Calculated properties

Al2GaIn3P2As4 (P1, triclinic)
functional: DFT (PBEsol)
calculated Vickers hardness (empirical relation): 5.285 GPa
longitudinal sound velocity v_l (polycrystalline): 4.917 km/s
speed of sound (shear waves, polycrystal): 2.727 km/s
elastic Debye temperature θ_D: 311.8 K

PtVGe (P21/m, monoclinic), (100) plane strained biaxially by +4.5%
functional: PET-OMat-S (machine-learned potential)
remark: without LO-TO splitting
top zone-centre optical mode: 262 cm-1

Cr4MnCaSe8 (F-43m, cubic), +1% uniaxial deformation along [111], cell otherwise fixed
functional: HSE06 hybrid DFT
largest local magnetic moment (spin contribution): 4.569 μB
energy relative to the unstrained structure: 0.745 meV atom⁻¹
σ (uniaxial, tension positive): 1.030 GPa

AlNb2Sc (P4/mmm, tetragonal)
functional: PET-OMat-S (machine-learned potential)
lowest optical-branch frequency at the BZ center (negative for an imaginary mode): 153.2 cm-1